Formula & System & Theory & Remark & Result \\
\hline
amorphous Al$_2$O$_3$ sandwiched between two Ru(0001) electrodes & Ru atom (bonded to 9 Ru at 2.54 to 2.78 Å and 2 Al at 2.61 to 3.08 Å; in the electrode's outer plane) in a stack & PBEsol ΔSCF on r2SCAN geometries & atoms' shifts narrowly missed their lab check; one small model of the interface; the stack has a lower, rebuilt form & ΔE$_B$(Ru 3d) relative to RuO$_4$ vapor (solid referred to the Fermi level, vapor to the vacuum level) -14.98 eV; shift in Ru 3d binding energy from its average over the electrode's interior ruthenium atoms -0.41 eV; initial-state Ru 3d binding-energy shift with respect to the average line position in the electrode interior -0.33 eV; Ru 3d BE shift due to final-state effects, relative to the mean BE inside the electrode -0.08 eV \\
aqueous cleavage of the Si-H bond of SiF3-H by F⁻ with NH4⁺ & associative mechanism, 3 additional explicit waters, preformed etchant complex at 1 mol/L & r2SCAN-D4/SMD//B3LYP-D4 & this method missed its lab check; the change with temperature is unreliable & log10 k (Eyring, per bond, k in s⁻¹, 80 °C, 1 M preassociated etchant) 6.0 \\
α-cristobalite SiO$_2$(101) slab bearing 4.9 single silanols (≡Si-OH) per square nanometer of surface & band of the O-H stretch of weakly hydrogen-bonded OH bonded to Si (the higher in wavenumber of 2 such; one mode per cell) at the reacting site after the step O-SiMe3* + MoO2Cl2 → O-MoO2Cl* + SiMe3Cl (earlier: SiMe3(NMe2) binds at O-H and loses NMe2 as HNMe2), lateral cell size 1.6 nm² & r2SCAN+rVV10 & such values missed their lab check in r2SCAN+rVV10; the product may have lower forms & harmonic vibrational frequency 3776 1/cm; harmonic wavenumber ν̃ of the deuterated analogue (D instead of H) 2751 1/cm \\
O$_2$ on the GaAs(100)-(2×2):As-S dimer surface & coverage 0.78 per nm², reacted: split into 2 × O (on As and Ga), 1 O-O bond opened & rev-vdW-DF2//r2SCAN+rVV10 & not checked against measurements; other products may be lower & E$_{ads}$ for reactive adsorption from the gas phase (negative if exothermic) -3.57 eV \\